Calculated properties

La$_{4}$Cu$_{2}$Au$_{5}$ in P2/m | r2SCAN meta-GGA | imaginary part of the interband dielectric function at 3 eV: 8.9 | imaginary part of the interband dielectric function at 5 eV: 6.5
CaRuVO6 in P-31c | r2SCAN meta-GGA | V$_{zz}$(O): 3.97 ×10²¹ V/m² | η$_{Q}$(O): 0.31 | abs(C$_{Q}$) for O: 2.46 MHz | highest ν$_{NQR}$(O): 0.723 MHz